- Ti₄BN₂ in Cmcm, no. 63, neutral v_N center, relative to the pure elements, supercell of 42 atoms: PET-MAD-S 1.6 (machine-learned potential) E_f 4.56 eV
- spinel GeCu2O4 in I41/amd, Ir substituting for Cu, 1 in 8: r2SCAN (remark: doubtful) length of lattice vector c 10.56 Å
- Ga₂SeS, sheet: PBEsol ionization potential 6.02 eV
- AgGe₂As₃(010) surface in Cc, no. 9, 18.3 Å slab: HSE06 calculated band gap 0.19 eV
- Sc₃TiNiPd₃ in C2/c, no. 15: PET-OMat-S (machine-learned potential) incompressibility 115 GPa
- MgNiIn in Pnma, (010) surface, 4.3 Å film: r2SCAN work function φ 3.78 eV
- CrSb3S8 in R-3m: r2SCAN (remark: doubtful: it includes the strain energy of another functional's geometry) formation energy -0.39 eV per atom
- ScInS₂ in P6₃/mmc, no. 194, Te_S center, on 1 of 16 sublattice sites: r2SCAN (remark: doubtful: the cells may differ in a second way, such as a distortion that only some of them made, so their differences needn't come from the stated change) ΔE_sub 1.13 eV
- HgZnSTe in P-4m2, Cl substituting for Te (next to 4 Hg), 1 in 8: r2SCAN lattice parameter a 4.208 Å, length of lattice vector c 12.26 Å, average bond length at the dopant site (4 nearest neighbors) 2.918 Å, volumetric strain based on volume per atom 0.245 %
- Cd₃AsCl₂Br in Pm, no. 6, neutral v_Br center, relative to the pure elements, supercell of 28 atoms: PBEsol E_f 3.10 eV
- Ga₂AlN₃ in Pm, no. 6, neutral v_Ga center (site 4 of 4), 48-atom simulation cell: PBEsol cell spin magnetic moment 3 μB, maximum local spin moment 0.495 μB
- monoclinic tungsten diphosphide: HISS electronic density of states near the Fermi level (within about 0.4 eV) 0.218 states/eV per atom
- W₂P₃(100) surface in C2/m, no. 12, 10.4 Å slab: HSE12s work function φ 5.58 eV
- Ta₄CN₃ in P6̄m2, no. 187, As_N center (site 1 of 2), on 1 of 12 sublattice sites: revTPSS (remark: doubtful: it includes the strain energy of another functional's geometry) ΔE_sub 4.64 eV
- Ti₅VRh₆ in Immm, no. 71: PBEsol formation energy -0.72 eV per atom
- Ga₂ScAlO₆ in R3, no. 146: MACE-MPA-0 (machine-learned potential) mean atomic volume 10.1 Å^3/atom